Simulation summary

formula; symmetry; theory; result
cubic yttrium copper oxide YCu6O8; No. 225; DFT (LDA); electronic density of states near the Fermi level (within about 0.4 eV) 0.441 states/eV per atom
tetragonal Ag2 Br1 Cl1; No. 122; PET-OMAD-S (machine-learned potential); bulk modulus B 38 GPa